Computed values

| formula | symmetry | case | theory | remark | result |
|---|---|---|---|---|---|
| CaPbSiO<sub>5</sub> | C2/c, no. 15 | - | HSE06 hybrid DFT | - | calculated energy gap 3.3 eV |
| Cs<sub>2</sub>CuMnSe<sub>2</sub>S<sub>2</sub> | Fdd2, no. 43 | point defect V<sub>Cu</sub><sup>0</sup>, Cu-rich | r2SCAN meta-GGA | - | formation energy 1.8 eV |
| diarsenic trisulfide | P6<sub>3</sub>cm, no. 185 | (10-10) slab | r2SCAN+rVV10 | - | surface energy σ 0.3 J/m2 |
| Ba<sub>4</sub>GeSi | P4/mmm, no. 123 | - | r2SCAN meta-GGA | - | theoretical density 4.21 g/cm3; signed distance to the hull of all other phases (positive above) 34 meV/atom; crystal binding energy relative to isolated atoms 3.29 eV/atom |
| Pb15NiS32 | P1 | no spin | HSE06 hybrid DFT | - | ΔH<sub>f</sub> -0.3 eV/atom |
| tristrontium magnesium disilicate | C2/c, no. 15 | (0 1 0) slab | r2SCAN meta-GGA | - | surface energy σ 1.2 J/m2 |
| Na-La-Lu compound NaLa<sub>2</sub>Lu<sub>3</sub> | P-3m1, no. 164 | - | DFT (PBEsol) | - | theoretical density 7.42 g/cm3; signed distance to the hull of all other phases (positive above) 75 meV/atom; D(E<sub>F</sub>) 1.16 per eV per atom |
| Hf<sub>3</sub>PbC<sub>2</sub>Bi | P2/m, no. 10 | - | r2SCAN meta-GGA | - | shear elastic modulus 29 GPa; Young's modulus E 74 GPa |
| Li<sub>2</sub>AgMn<sub>2</sub>SiTe<sub>6</sub> | C2, no. 5 | - | r2SCAN meta-GGA | - | shear elastic modulus 8 GPa; Young's modulus E 21 GPa |
| Pt2GeAsSe2 | P21 | (001) surface | the study of adsorption in HSE06 (starting from r2SCAN's structures) | - | DFT-HSE06 adsorption energy of atomic hydrogen -0.30 eV; DFT-HSE06 adsorption energy of atomic sulfur 0.91 eV; HSE06 adsorption energy of H relative to that of S -1.21 eV |
| Mg5Rh4Hg2 | R-3m | - | r2SCAN meta-GGA | - | theoretical density 8.84 g/cm3; signed distance to the hull of all other phases (positive above) 49 meV/atom; crystal binding energy relative to isolated atoms 3.22 eV/atom; D(E<sub>F</sub>) 0.38 per eV per atom |
| SbSe<sub>2</sub> | C2/m, no. 12 | - | r2SCAN+D4 | - | shear elastic modulus 13 GPa; Young's modulus E 33 GPa |
| yttrium rhodium germanide Y<sub>5</sub>Rh<sub>4</sub>Ge<sub>10</sub> | P4/mbm, no. 127 | (0 0 1) slab | r2SCAN meta-GGA | - | surface energy σ 1.5 J/m2 |
| Cr18Si5O33(CH3)5(BO3) | R3 | - | r2SCAN+U+rVV10 | - | ΔH<sub>f</sub> -1.9 eV/atom |
| manganese difluoride | Pbcn, no. 60 | - | r2SCAN+U | - | net spin moment 0.0 Bohr magnetons per atom |
| La<sub>3</sub>SiN | Pm-3m, no. 221 | face: (1 0 0), rich: Si | r2SCAN meta-GGA | - | surface energy of the most stable (100) termination in the Si-rich limit 0.67 J/m2; work function of the energetically preferred (100) termination in the silicon-rich limit 2.27 eV |
| bismuth palladium oxide Bi<sub>4</sub>PdO<sub>6</sub> | Fd-3m, no. 227 | - | r2SCAN meta-GGA | - | net spin moment 0.0 Bohr magnetons per atom |
| L12 MgPt<sub>3</sub> | - | (1 1 1) slab | DFT (PBEsol) | - | workfunction 4.9 eV |
| Ba<sub>2</sub>Cu(AsO<sub>4</sub>)<sub>2</sub> | C2/m, no. 12 | - | r2SCAN+U | - | theoretical density 4.56 g/cm3; signed distance to the hull of all other phases (positive above) 3 meV/atom |
| U-Co-Ga compound UCo<sub>15</sub>Ga<sub>16</sub> | Fm-3m, no. 225 | - | r2SCAN meta-GGA | - | cell volume per atom 12 Å³/atom |
| Ge<sub>2</sub>TeSe | R3m, no. 160 | (10-14) slab | r2SCAN+rVV10 | - | surface energy σ 0.4 J/m2 |
| Ti<sub>3</sub>Te<sub>2</sub>O<sub>12</sub> | P-31c, no. 163 | - | r2SCAN meta-GGA | - | net spin moment 0.0 Bohr magnetons per atom |
| Ca8Gd15AuO32 | C2/m | - | r2SCAN meta-GGA | the magnetic order is undecided | net spin moment 0.1 Bohr magnetons per atom |
| BiSb<sub>4</sub>(N<sub>2</sub>)(N<sub>3</sub>)<sub>11</sub> | P1, no. 1 | - | r2SCAN+rVV10 | - | calculated energy gap 1.1 eV |